Simulation summary

- Pd$_6$In$_3$Hf$_2$Ga (Cmmm, #65): r2SCAN+SOC calculated E$_{gap}$ 0.0 eV
- Zr$_6$GaSb (Pm$\bar{3}$, #200): HSE06 calculated E$_{gap}$ 0.0 eV
- NbPt$_2$S$_3$Se$_3$ (Cm, #8): HSE06+D3(BJ) calculated E$_{gap}$ 0.0 eV
- NaFeI$_4$ (I$\bar{4}$, #82): r²SCAN (remark: not the ground state) calculated E$_{gap}$ 1.3 eV
- CdBe$_2$S$_2$Se (Imm2, #44), +1.6% strain along [100], no Poisson relaxation: HSE06 calculated E$_{gap}$ 2.8 eV
- FrTl$_2$NbS$_4$ (I$\bar{4}$2m, #121), +1.6% strain along [110], no Poisson relaxation: r2SCANh calculated E$_{gap}$ 3.5 eV
- CrSnO$_2$ (P6$_3$/mmc, #194): HISS calculated E$_{gap}$ 0.0 eV
- alpha-Rh$_2$As: HSE12 calculated E$_{gap}$ 0.0 eV
- TiAg (Pmma): LDA calculated E$_{gap}$ 0.0 eV
- Hf2Nb2CN3 (P-3m1): HSE06 calculated E$_{gap}$ 0.0 eV
- GaAl$_4$BP$_6$ (Cm, #8): GGA-PBEsol calculated E$_{gap}$ 0.9 eV
- CuGe$_2$P$_3$ (Imm2, #44): AM05 calculated E$_{gap}$ 0.0 eV; vs experimental value: CuGe2P3 (phase not stated): band gap = 0.9 eV (298 K)
- Nb$_3$Cu (Cmmm, #65): HSE06 calculated E$_{gap}$ 0.0 eV
- CaAgCuSi$_2$ (I$\bar{4}$m2, #119): HISS calculated E$_{gap}$ 0.0 eV
- calcium monoaluminate (CaAl$_2$O$_4$) (P2$_1$/m, #11), -1.6% (001) biaxial strain: DSH calculated E$_{gap}$ 8.8 eV
- TlNaTeBr4Cl2 (C2), on the lattice of KNaTeBr4Cl2: HSE06 calculated E$_{gap}$ 2.8 eV
- Rb$_2$PbSe$_2$O$_8$ (R$\bar{3}$m, #166), constrained to the K$_2$PbSe$_2$O$_8$ lattice: HSE06 calculated E$_{gap}$ 5.3 eV
- Ru$_6$GeSi$_2$ (P$\bar{6}$, #174): r²SCAN calculated E$_{gap}$ 0.0 eV
- BaCoO$_2$ (Cmcm, #63): HSE06 calculated E$_{gap}$ 2.3 eV
- Ag$_2$GaBSSe$_3$ (P1, #1), -1% (001) biaxial strain: DD-RSH-CAM calculated E$_{gap}$ 2.5 eV
- TaAg2Cu3 (P4mm), at 4 GPa: HSEsol+SOC calculated E$_{gap}$ 0.0 eV
- SC16 gallium monoarsenide, +0.75% (111) biaxial strain: HISS calculated E$_{gap}$ 0.3 eV; vs experimental value: unstrained GaAs (F-43m): band gap = 1.43 eV (bulk)
- CaMnTe2O8 (C2/m): r2SCAN+SOC (remark: doubtful: the cells may differ in a second way, such as a distortion that only some of them made, so their differences needn't come from the stated change) calculated E$_{gap}$ 0.7 eV
- BaPtZn (P$\bar{6}$m2, #187): HSE06 calculated E$_{gap}$ 0.0 eV